First-principles data

Formula & Space group & Functional & Result \\
\hline
hexagonal Zn3Pt2Y3 & P-62m & r2SCAN meta-GGA & principal EFG component V_zz at the Pt site 31.6 ×10²¹ V/m²; EFG asymmetry (Pt) 0.00 \\
orthorhombic Hg2Rb & Imma & r2SCAN meta-GGA & principal EFG component V_zz at the Hg site 5.76 ×10²¹ V/m²; EFG asymmetry (Hg) 0.25 \\
tetragonal Ni12Co3Cr & P4/mmm & r2SCAN meta-GGA & principal EFG component V_zz at the Cr site -0.21 ×10²¹ V/m²; EFG asymmetry (Cr) 0.00; Cr quadrupolar coupling magnitude 0.778 MHz; highest NQR transition frequency for Cr 0.389 MHz \\
monoclinic AuBa2 & C2/m & r²SCAN+rVV10 & principal EFG component V_zz at the Au site -7.19 ×10²¹ V/m²; EFG asymmetry (Au) 0.42; Au quadrupolar coupling magnitude 95.1 MHz; highest NQR transition frequency for Au 48.9 MHz \\
orthorhombic IrRu5Nb2 & Pbam & r2SCAN meta-GGA & principal EFG component V_zz at the Ir site -4.41 ×10²¹ V/m²; EFG asymmetry (Ir) 0.32 \\
Fe3Ni3Pt2 & Pmmm & r2SCAN meta-GGA & principal EFG component V_zz at the Pt site -0.97 ×10²¹ V/m²; EFG asymmetry (Pt) 0.37 \\
orthorhombic PtY2Ge6 & Cmce & r2SCAN meta-GGA & principal EFG component V_zz at the Pt site -10.4 ×10²¹ V/m²; EFG asymmetry (Pt) 0.16 \\
trigonal Zn2Pt2MgY & P-3m1 & r2SCAN meta-GGA & principal EFG component V_zz at the Pt site 21.0 ×10²¹ V/m²; EFG asymmetry (Pt) 0.00 \\
hexagonal Sn2IrZr6 & P-62m & r2SCAN meta-GGA & principal EFG component V_zz at the Ir site 48.1 ×10²¹ V/m²; EFG asymmetry (Ir) 0.00; Ir quadrupolar coupling magnitude 950 MHz; highest NQR transition frequency for Ir 475 MHz \\
RbHg2InF8 & P-1 & r2SCAN meta-GGA & principal EFG component V_zz at the Hg site -33.1 ×10²¹ V/m²; EFG asymmetry (Hg) 0.88 \\
hexagonal In3Au2PtY3 & P-62m & r2SCAN meta-GGA & principal EFG component V_zz at the Pt site 14.8 ×10²¹ V/m²; EFG asymmetry (Pt) 0.00; principal EFG component V_zz at the Au site 26.2 ×10²¹ V/m²; EFG asymmetry (Au) 0.00 \\
triclinic InAuRb2I6 & P1 & r²SCAN+rVV10 & principal EFG component V_zz at the Au site -41.3 ×10²¹ V/m²; EFG asymmetry (Au) 0.04; Au quadrupolar coupling magnitude 547 MHz; highest NQR transition frequency for Au 273 MHz \\
La2IrAg & P21/m & r2SCAN meta-GGA & principal EFG component V_zz at the Ir site -15.9 ×10²¹ V/m²; EFG asymmetry (Ir) 0.75; Ir quadrupolar coupling magnitude 313 MHz; highest NQR transition frequency for Ir 171 MHz \\
monoclinic AuAg2Ge & C2/c & r2SCAN meta-GGA & principal EFG component V_zz at the Au site 15.7 ×10²¹ V/m²; EFG asymmetry (Au) 0.01; Au quadrupolar coupling magnitude 208 MHz; highest NQR transition frequency for Au 104 MHz \\
orthorhombic Al9Pt2La3 & Immm & r2SCAN meta-GGA & principal EFG component V_zz at the Pt site -3.88 ×10²¹ V/m²; EFG asymmetry (Pt) 0.41 \\
monoclinic BiAuPd3 & P2_1/m & r2SCAN meta-GGA & principal EFG component V_zz at the Au site 7.54 ×10²¹ V/m²; EFG asymmetry (Au) 0.99; Au quadrupolar coupling magnitude 99.8 MHz; highest NQR transition frequency for Au 57.5 MHz \\
cubic InIrY4 & F-43m & r2SCAN meta-GGA & principal EFG component V_zz at the Ir site 28.6 ×10²¹ V/m²; EFG asymmetry (Ir) 0.00; Ir quadrupolar coupling magnitude 564 MHz; highest NQR transition frequency for Ir 282 MHz \\
Ca3Au2Bi3 & Cmcm & r²SCAN+rVV10 & principal EFG component V_zz at the Au site 16.7 ×10²¹ V/m²; EFG asymmetry (Au) 0.35; Au quadrupolar coupling magnitude 220 MHz; highest NQR transition frequency for Au 112 MHz \\
hexagonal Ga3Ir2RhMg3 & P-62m & r2SCAN meta-GGA & principal EFG component V_zz at the Rh site 0.95 ×10²¹ V/m² \\
rhombohedral ZnAu2Sr & R-3m & r2SCAN meta-GGA & principal EFG component V_zz at the Au site 20.7 ×10²¹ V/m²; EFG asymmetry (Au) 0.00 \\
monoclinic Al4Pt2Ni3 & C2/m & r2SCAN meta-GGA & principal EFG component V_zz at the Pt site 12.8 ×10²¹ V/m²; EFG asymmetry (Pt) 0.33 \\
K3NaHg2F9 & P-3m1 & r2SCAN meta-GGA & principal EFG component V_zz at the Hg site 0.97 ×10²¹ V/m²; EFG asymmetry (Hg) 0.00 \\
Ba2CuAuSb2 & P-6m2 & r²SCAN+rVV10 & principal EFG component V_zz at the Au site 47.7 ×10²¹ V/m²; EFG asymmetry (Au) 0.00; Au quadrupolar coupling magnitude 631 MHz; highest NQR transition frequency for Au 315 MHz \\
orthorhombic Al2La & Imma & r2SCAN meta-GGA & principal EFG component V_zz at the La site 2.15 ×10²¹ V/m²; EFG asymmetry (La) 0.24; La quadrupolar coupling magnitude 10.7 MHz; highest NQR transition frequency for La 2.28 MHz \\